First-principles data

compound & system & functional & remark & enthalpy at 298 K with respect to the infinitely separated reactants [kJ/mol] \\
\hline
reactant complex (RC) of the oxidative addition IrCl(CO)₂(g) + H₂O(g) → IrH(OH)Cl(CO)₂(g) & singlet & ωB97M-V//ωB97X-D3(BJ) & not checked against measurements & -110.8 \\
intermediate of the gas-phase silylation Ir(CH2CHCHCH2)Cp + SiH4 → Ir(CH2CHCHCH2)(SiH3) + CpH & singlet, whose only reacting bonds are the old Ir-C and the new Ir-Si & PBE0-D3(BJ)//ωB97X-D3(BJ) & not checked against measurements & -61.7 \\
reactant complex of the gas-phase abstraction Ru(cymene)(tmm) + CH3 → Ru(cyclo[C(C(CH3)2)CHCHC(CH3)CHCH])(tmm) + CH4 & doublet; cymene: p-cymene, tmm: trimethylenemethane & PW6B95-D3(BJ)//ωB97X-D3(BJ) & not checked against measurements & -3.8 \\
product complex of the gas-phase ligand exchange Rh(hfac)(CO)2 + Al(CH3)3 → Rh(CH3)(CO)2 + Al(hfac)(CH3)2 & singlet; hfac: hexafluoroacetylacetonate & PBE0-D3(BJ)//ωB97X-D3(BJ) & not checked against measurements & -157.2 \\
reactant complex of the gas-phase ligand exchange ZnCl2 + SiH3N(CH3)2 → Zn(N(CH3)2)Cl + SiH3Cl & singlet & PW6B95-D3(BJ)//ωB97X-D3(BJ) & not checked against measurements & -83.3 \\
an intermediate of the gas-phase ligand exchange TaBr5 + AlCl3 → TaBr4Cl + AlBrCl2 & singlet, with both the old and the new bonds & PW6B95-D3(BJ)//ωB97X-D3(BJ) & not checked against measurements & -103.4 \\
reactant complex of the gas-phase ligand exchange WOCl4 + SiH3N(CH3)2 → WO(N(CH3)2)Cl3 + SiH3Cl & singlet & PW6B95-D3(BJ)//ωB97X-D3(BJ) & not checked against measurements & -61.8 \\
pre-reactive complex of the abstraction ReF₆ + H → ReF₅ + HF in the gas phase & triplet & ωB97M-V//ωB97X-D3(BJ) & not checked against measurements; strong spin-orbit coupling is left out & 0.4 \\
the product complex of the gas-phase ligand exchange ZrF4 + Al(CH3)3 → Zr(CH3)F3 + Al(CH3)2F & singlet & ωB97M-V//ωB97X-D3(BJ) & not checked against measurements & -130.1 \\
the product complex of the gas-phase ligand exchange IrCl(CO)3 + BH3 → IrH(CO)3 + BH2Cl & singlet & ωB97M-V//ωB97X-D3(BJ) & not checked against measurements & -95.3 \\
reactant complex of the gas-phase abstraction Pt(CH3)2(cod) + OH → Pt(cyclo[CH2CH2CHCHCH2CHCHCH])(CH3)2 + H2O & doublet; cod: 1,5-cyclooctadiene & r²SCAN-D4//ωB97X-D3(BJ) & not checked against measurements & -97.6 \\
reactant complex of the gas-phase abstraction Ir(acac)(cod) + H → Ir(cyclo[CH2CH2CHCHCH2CHCHCH])(acac) + H2 & doublet; acac: acetylacetonate, cod: 1,5-cyclooctadiene & ωB97M-V//ωB97X-D3(BJ) & not checked against measurements & -130.1 \\
product complex of the gas-phase ligand exchange Ir(acac)(CO)2 + Zn(C2H5)2 → Ir(C2H5)(CO)2 + Zn(C2H5)(acac) & singlet; acac: acetylacetonate & ωB97M-V//ωB97X-D3(BJ) & not checked against measurements & -49.1 \\
pre-reaction complex of the gas-phase ligand exchange TaCl₅ + Al(C₂H₅)₃ → Ta(C₂H₅)Cl₄ + Al(C₂H₅)₂Cl & singlet & r²SCAN-D4//ωB97X-D3(BJ) & not checked against measurements & -35.6 \\
reactant complex of the gas-phase protolysis Ru(EtCp)2 + HCOOH → Ru(EtCp)(HCOO) + EtCpH & singlet; EtCpH: 1-ethylcyclopentadiene & PW6B95-D3(BJ)//ωB97X-D3(BJ) & not checked against measurements & -31.0 \\
product complex of the gas-phase reaction Si(CH3)3(NHSi(CH3)3) + Si(OH)(NH2)3 → Si(CH3)3(OSi(NH2)3) + Si(CH3)3(NH2) & singlet; second reactant: a molecular model of a silanol on nitride; surface modeled: silicon nitride & ωB97M-V//ωB97X-D3(BJ) & not checked against measurements & -83.1 \\